Calculations on BaPdZn2 (R-3m) with WC yield an average DOS within approximately ±0.2 eV of the Fermi level of 0.630 states/eV per atom and an avg. Fermi velocity vF of 4.775 10⁵ m/s.
Calculations on BaLaNi2As2 (P-3m1) with LDA yield an average DOS within approximately ±0.2 eV of the Fermi level of 0.473 states/eV per atom.